1. Al2GaPAs2 (I-4m2, No. 119), +1.2% isotropic strain within the (001) plane: DFT-PBEsol strain perpendicular to the (001) plane -1.214 %